DFT results

| compound | space group | case | functional | closest P-Mo contact [angstrom] | displacement of P from the ideal lattice site [angstrom] |
|---|---|---|---|---|---|
| Mo (molybdenum) | Im-3m | substitutional Ti-P pair (both on Mo sites), cell with 108 lattice sites, actual separation 4.46 Å, nominal site separation 4.46 Å, 2 mutual host neighbours | DFT (r2SCAN) | 2.72 | 0.00 |